{"compound": "an O vacancy in amorphous InGaZnO4 (cooled at 3 K/ps)", "system": "168-atom sample no. 5, Fermi level at the conduction band minimum, against ½O2", "method": "HISS", "remark": "a learned potential made the glass; not checked against measurements", "formation energy at the most stable site (charge +2) [eV]": 3.18, "formation energy at the most stable site (charge 0) [eV]": 3.13}
{"compound": "interstitial hydrogen in amorphous indium gallium zinc oxide (In:Ga:Zn = 3:2:1)", "system": "174-atom sample no. 2, Fermi level at the conduction band minimum, against ½H2", "method": "HSE06 (relaxed in HSE06)", "remark": "a learned potential made the glass; not checked against measurements", "formation energy at the most stable site (charge +1) [eV]": -1.09, "formation energy at the most stable site (charge -1, counting only the hydride at -1) [eV]": 0.63}
{"compound": "V_O defect in amorphous In-Ga oxide, In/Ga = 1/1", "system": "180-atom sample no. 4, Fermi level at the conduction band minimum, against ½O2", "method": "HSE06", "remark": "a learned potential made the glass; not checked against measurements; corrected for the glass's own relaxation", "formation energy at the most stable site (charge +2) [eV]": 2.08}
{"compound": "V_O defect in amorphous In-Zn oxide, In/Zn = 1/1", "system": "162-atom sample no. 1, Fermi level at the conduction band minimum, against ½O2", "method": "HISS", "remark": "a learned potential made the glass; not checked against measurements; corrected for the glass's own relaxation", "formation energy at the most stable site (charge +2) [eV]": 2.77}